Simulation summary

DFT-r2SCAN run on F-43m InAs host with carbon incorporated at 3.12% of the arsenic lattice positions (5.6×10²⁰ cm⁻³), periodic impurity array (q = 0), undoped r2SCAN+rVV10 latt. params., w/o SOC (remark: the same calculation in HSE06 missed its lab check) finished: doping-induced increase in optical bandgap = 0.300 eV, hole effective mass from the plasma frequency = 0.489 m_e, unscreened plasma frequency = 1.25 eV
TASK on r2SCAN geometries run on P63mc phase of ZnO incorporating 2.6×10²¹ Hf atoms per cm³ in place of 6.25% of its Zn atoms, non-SOC calculation, ordered array of neutral impurities, host at its undoped r2SCAN lattice constants (remark: the same calculation in HSE06 missed its lab check) finished: optical band gap widening of the undoped host with the same number of electrons in the rigid-band model = 2.733 eV, rigid-band electron optical effective mass of the undoped host at equal carrier density = 0.668 m_e, unscreened plasma energy of the undoped host in the rigid-band approximation at the same electron concentration = 3.31 eV
TASK on r2SCAN geometries run on Ge:Ga (Fd-3m, [Ga] = 6.8×10²⁰ cm⁻³, 1.56% of Ge sites), periodically repeated neutral dopants, lattice constants fixed at the undoped r2SCAN values, no SOC, L-point conduction band edge (remark: the same calculation in HSE06 missed its lab check) finished: Burstein–Moss shift of the undoped host at the same hole concentration in the rigid-band approximation = 0.671 eV, m_opt (pristine host, rigid-band model, equal hole density) = 0.267 m_e, unscreened Drude plasma frequency of the pure host with equivalent rigid-band hole doping = 1.88 eV
DFT-r2SCAN run on Ge:Sb (Fd-3m, 3.12 at.% substitutional, N_Sb = 1.4×10²¹ cm⁻³), periodically repeated neutral dopants, lattice constants fixed at the undoped r2SCAN values, no SOC, L-point conduction band edge (remark: the same calculation in HSE06 missed its lab check; the sampled k-points may miss some valleys) finished: upward shift of the absorption onset energy (pristine host, same electron density, uniform neutralising background) = 0.621 eV, electron optical effective mass (undoped host, same electron concentration, jellium background) = 0.201 m_e, unscreened Drude plasma energy with the dopants replaced by jellium at the same free-electron density = 3.06 eV
TASK on r2SCAN geometries run on Ge:Al (Fd-3m, [Al] = 3.4×10²⁰ cm⁻³, 0.781% of Ge sites), periodically repeated neutral dopants, lattice constants fixed at the undoped r2SCAN values, no SOC, L-point conduction band edge (remark: the same calculation in HSE06 missed its lab check) finished: doping-induced increase in optical bandgap = 0.432 eV, hole effective mass from the plasma frequency = 0.252 m_e, unscreened plasma frequency = 1.37 eV
HSE06 on r2SCAN geometries run on β-phase Ga2O3 (C2/m) at a doping level of 1.6×10²¹ cm⁻³ (Ge substituting for 4.17% of the Ga atoms), periodic supercell, dopant charge state q = 0, site next to 4 O, undoped r2SCAN cell parameters, site point group m, SOC not included (remark: this method missed its lab check; another form is close in energy, and other methods may prefer it) finished: optical band gap widening of the undoped host with the same number of electrons in the rigid-band model = 1.395 eV, rigid-band electron optical effective mass of the undoped host at equal carrier density = 0.466 m_e, unscreened plasma energy of the undoped host in the rigid-band approximation at the same electron concentration = 2.17 eV
LAK on r2SCAN geometries run on InGaZnO4 (R3m) with W on 11.1% of the Zn sites (1.4×10²¹ cm⁻³), crystal with Ga and Zn in separate layers, periodic array of neutral dopants, at the undoped r2SCAN lattice, site symmetry m, no spin-orbit coupling (remark: the same calculation in HSE06 missed its lab check) finished: optical band gap widening of the undoped host with the same number of electrons in the rigid-band model = 1.854 eV, rigid-band electron optical effective mass of the undoped host at equal carrier density = 0.627 m_e, unscreened plasma energy of the undoped host in the rigid-band approximation at the same electron concentration = 2.45 eV
TASK on r2SCAN geometries run on InAs (F-43m) with 6.25% of the In atoms replaced by Zn (1.1×10²¹ cm⁻³), periodic impurity array (q = 0), undoped r2SCAN+rVV10 latt. params., w/o SOC (remark: the same calculation in HSE06 missed its lab check) finished: Burstein–Moss shift of the undoped host at the same hole concentration in the rigid-band approximation = 0.574 eV, m_opt (pristine host, rigid-band model, equal hole density) = 0.484 m_e, unscreened Drude plasma frequency of the pure host with equivalent rigid-band hole doping = 1.78 eV
TASK on r2SCAN geometries run on β-phase Ga2O3 (C2/m) at a doping level of 3.2×10²¹ cm⁻³ (Si substituting for 8.33% of the Ga atoms), ordered array of neutral impurities, 4 nearest-neighbor O, pure host's r2SCAN lattice, spin-orbit coupling neglected (remark: the same calculation in HSE06 missed its lab check) finished: optical band gap widening of the undoped host with the same number of electrons in the rigid-band model = 1.821 eV, rigid-band electron optical effective mass of the undoped host at equal carrier density = 0.597 m_e, unscreened plasma energy of the undoped host in the rigid-band approximation at the same electron concentration = 2.71 eV
TASK on r2SCAN geometries run on GaAs (F-43m) with Se on 3.12% of the As sites (6.9×10²⁰ cm⁻³), periodic array of neutral dopants, at the undoped r2SCAN lattice, no spin-orbit coupling (remark: the same calculation in HSE06 missed its lab check; the sampled k-points may miss some valleys) finished: upward shift of the absorption onset energy (pristine host, same electron density, uniform neutralising background) = 0.710 eV, electron optical effective mass (undoped host, same electron concentration, jellium background) = 0.208 m_e, unscreened Drude plasma energy with the dopants replaced by jellium at the same free-electron density = 2.13 eV
DFT-r2SCAN run on F-43m GaAs host with sulfur incorporated at 3.7% of the arsenic lattice positions (8.1×10²⁰ cm⁻³), non-SOC calculation, ordered array of neutral impurities, host at its undoped r2SCAN lattice constants (remark: the same calculation in HSE06 missed its lab check) finished: optical band gap widening of the undoped host with the same number of electrons in the rigid-band model = 0.826 eV, rigid-band electron optical effective mass of the undoped host at equal carrier density = 0.204 m_e, unscreened plasma energy of the undoped host in the rigid-band approximation at the same electron concentration = 2.34 eV
DFT-r2SCAN run on β-phase Ga2O3 (C2/m) at a doping level of 1.6×10²¹ cm⁻³ (Si substituting for 4.17% of the Ga atoms), periodic supercell, dopant charge state q = 0, site next to 4 O, undoped r2SCAN cell parameters, site point group m, SOC not included (remark: the same calculation in HSE06 missed its lab check) finished: optical band gap widening of the undoped host with the same number of electrons in the rigid-band model = 1.370 eV, rigid-band electron optical effective mass of the undoped host at equal carrier density = 0.485 m_e, unscreened plasma energy of the undoped host in the rigid-band approximation at the same electron concentration = 2.12 eV
DFT-r2SCAN run on Ge:Bi (Fd-3m, [Bi] = 2.0×10²⁰ cm⁻³, 0.463% of Ge sites), periodically repeated neutral dopants, lattice constants fixed at the undoped r2SCAN values, no SOC, L-point conduction band edge (remark: the same calculation in HSE06 missed its lab check) finished: optical band gap widening of the undoped host with the same number of electrons in the rigid-band model = 0.300 eV, rigid-band electron optical effective mass of the undoped host at equal carrier density = 0.135 m_e, unscreened plasma energy of the undoped host in the rigid-band approximation at the same electron concentration = 1.44 eV
DFT-r2SCAN run on InAs (F-43m) with 6.25% of the In atoms replaced by Sn (1.1×10²¹ cm⁻³), periodic impurity array (q = 0), undoped r2SCAN+rVV10 latt. params., w/o SOC (remark: the same calculation in HSE06 missed its lab check) finished: optical band gap widening of the undoped host with the same number of electrons in the rigid-band model = 1.569 eV, rigid-band electron optical effective mass of the undoped host at equal carrier density = 0.256 m_e, unscreened plasma energy of the undoped host in the rigid-band approximation at the same electron concentration = 2.45 eV
LAK on r2SCAN geometries run on F-43m InAs host with beryllium incorporated at 3.12% of the indium lattice positions (5.6×10²⁰ cm⁻³), periodic impurity array (q = 0), undoped r2SCAN+rVV10 latt. params., w/o SOC (remark: the same calculation in HSE06 missed its lab check) finished: Burstein–Moss shift of the undoped host at the same hole concentration in the rigid-band approximation = 0.353 eV, m_opt (pristine host, rigid-band model, equal hole density) = 0.490 m_e, unscreened Drude plasma frequency of the pure host with equivalent rigid-band hole doping = 1.25 eV
LAK on r2SCAN geometries run on InGaZnO4 (R3m) with Si on 6.25% of the Ga sites (7.7×10²⁰ cm⁻³), crystal with Ga and Zn in separate layers, periodic array of neutral dopants, at the undoped r2SCAN lattice, no spin-orbit coupling (remark: the same calculation in HSE06 missed its lab check) finished: optical band gap widening of the undoped host with the same number of electrons in the rigid-band model = 0.979 eV, rigid-band electron optical effective mass of the undoped host at equal carrier density = 0.394 m_e, unscreened plasma energy of the undoped host in the rigid-band approximation at the same electron concentration = 1.64 eV
TASK on r2SCAN geometries run on P63mc phase of ZnO incorporating 1.2×10²¹ Hf atoms per cm³ in place of 2.78% of its Zn atoms, non-SOC calculation, ordered array of neutral impurities, host at its undoped r2SCAN lattice constants (remark: the same calculation in HSE06 missed its lab check) finished: optical band gap widening of the undoped host with the same number of electrons in the rigid-band model = 1.836 eV, rigid-band electron optical effective mass of the undoped host at equal carrier density = 0.543 m_e, unscreened plasma energy of the undoped host in the rigid-band approximation at the same electron concentration = 2.44 eV
HSE06 on r2SCAN geometries run on β-Ga2O3 (C2/m) with F on 5.56% of the O sites (3.2×10²¹ cm⁻³), periodic array of neutral dopants, site beside 3 Ga (1 of them tetrahedral), at the undoped r2SCAN lattice, site symmetry m, no spin-orbit coupling (remark: this method missed its lab check; another form is close in energy, and other methods may prefer it) finished: optical band gap widening of the undoped host with the same number of electrons in the rigid-band model = 1.958 eV, rigid-band electron optical effective mass of the undoped host at equal carrier density = 0.564 m_e, unscreened plasma energy of the undoped host in the rigid-band approximation at the same electron concentration = 2.78 eV
HSE06 on r2SCAN geometries run on SnO2:Cl (P42/mnm, 2.08% of the O sublattice, [Cl] = 1.1×10²¹ cm⁻³), periodic impurities in the neutral charge state, lattice vectors from r2SCAN before doping, defect point group C2v, SOC off (remark: this method missed its lab check; another form is close in energy, and other methods may prefer it) finished: optical band gap widening of the undoped host with the same number of electrons in the rigid-band model = 1.510 eV, rigid-band electron optical effective mass of the undoped host at equal carrier density = 0.386 m_e, unscreened plasma energy of the undoped host in the rigid-band approximation at the same electron concentration = 2.03 eV
TASK on r2SCAN geometries run on F-43m InAs host with cadmium incorporated at 1.56% of the indium lattice positions (2.8×10²⁰ cm⁻³), periodic impurity array (q = 0), undoped r2SCAN+rVV10 latt. params., w/o SOC (remark: the same calculation in HSE06 missed its lab check) finished: Burstein–Moss shift of the undoped host at the same hole concentration in the rigid-band approximation = 0.245 eV, m_opt (pristine host, rigid-band model, equal hole density) = 0.451 m_e, unscreened Drude plasma frequency of the pure host with equivalent rigid-band hole doping = 0.922 eV
DFT-r2SCAN run on F-43m GaAs host with silicon incorporated at 1.56% of the arsenic lattice positions (3.4×10²⁰ cm⁻³), non-SOC calculation, ordered array of neutral impurities, host at its undoped r2SCAN lattice constants (remark: the same calculation in HSE06 missed its lab check) finished: Burstein–Moss shift of the undoped host at the same hole concentration in the rigid-band approximation = 0.284 eV, m_opt (pristine host, rigid-band model, equal hole density) = 0.396 m_e, unscreened Drude plasma frequency of the pure host with equivalent rigid-band hole doping = 1.09 eV
TASK on r2SCAN geometries run on P6₃mc phase of GaN with 1.39% of its nitrogen atoms replaced by selenium (6.1×10²⁰ cm⁻³), non-SOC calculation, ordered array of neutral impurities, host at its undoped r2SCAN lattice constants (remark: the same calculation in HSE06 missed its lab check) finished: optical band gap widening of the undoped host with the same number of electrons in the rigid-band model = 1.070 eV, rigid-band electron optical effective mass of the undoped host at equal carrier density = 0.363 m_e, unscreened plasma energy of the undoped host in the rigid-band approximation at the same electron concentration = 1.52 eV
TASK on r2SCAN geometries run on F-43m GaAs host with tin incorporated at 3.7% of the gallium lattice positions (8.1×10²⁰ cm⁻³), non-SOC calculation, ordered array of neutral impurities, host at its undoped r2SCAN lattice constants (remark: the same calculation in HSE06 missed its lab check; the sampled k-points may miss some valleys) finished: upward shift of the absorption onset energy (pristine host, same electron density, uniform neutralising background) = 0.741 eV, electron optical effective mass (undoped host, same electron concentration, jellium background) = 0.213 m_e, unscreened Drude plasma energy with the dopants replaced by jellium at the same free-electron density = 2.29 eV
HSE06 on r2SCAN geometries run on F-43m InAs host with selenium incorporated at 3.12% of the arsenic lattice positions (5.6×10²⁰ cm⁻³), periodic impurity array (q = 0), undoped r2SCAN+rVV10 latt. params., w/o SOC (remark: this method missed its lab check; the sampled k-points may miss some valleys) finished: upward shift of the absorption onset energy (pristine host, same electron density, uniform neutralising background) = 1.449 eV, electron optical effective mass (undoped host, same electron concentration, jellium background) = 0.228 m_e, unscreened Drude plasma energy with the dopants replaced by jellium at the same free-electron density = 1.83 eV